Computed values

* MoRh2 in Pnma, point defect Pt_Rh (site 1 of 2), 1 in every 16 substituted: r2SCAN+rVV10 density of states within about 0.4 eV of the Fermi level 0.662 states/eV per atom
* TaMn2Ga in P4/mmm, Sn substituting for Ga, 1 in 8: r2SCAN (remark: doubtful: the cells may be in different spin or electronic states, so their differences needn't come from the stated change) lattice constant a 4.231 Å, lattice constant c 3.268 Å, mean distance from the doped site to its 14 nearest neighbours 2.896 Å, change in volume per atom 6.634 %
* Sr4Mg3Al(110) slab in P4/mmm, 8.6 Å thick film: r2SCAN (remark: doubtful) density of states within about 0.2 eV of the Fermi level 1.024 states/eV per atom
* ZrIrAs(10-10) slab in P-62m, 11.4 Å thick film: r2SCAN work function 3.64 eV
* strontium nitride hydride in P-3m1: HSE06 lattice constant a 3.721 Å, lattice constant c 6.572 Å, density 4.008 g/cm³, mean distance to the nearest neighbour 2.634 Å, mean distance from Sr to its 6 nearest neighbours 2.712 Å
* Zr2Sn(001) slab in Pnma, 18.2 Å thick film: SG4 work function 3.23 eV
* NbMo5Ir2 in P-4m2, point defect Ti_Mo (site 1 of 2), 1 in every 20 substituted: PBEsol substitution energy -1.08 eV
* ordered Pd5Se0.5S0.5 in P-1: PBEsol formation energy -0.10 eV per atom